First-principles data

r²SCAN+DMFT at 1000 K with no U on the anions, paramagnetic, from the conductivity under 0.5 eV run on pyrochlore iridate Ir₂O₇Y₂, double counting: following, kelvin: 1000, wavelength: 633 finished: plasma energy from the DMFT conductivity integrated up to 0.5 eV = 2.18 eV
DFT (r2SCAN) run on Ce₄O₉Pt (space group #69), (133) facet, on: cation finished: cation-site CO adsorption energy = -2.77 eV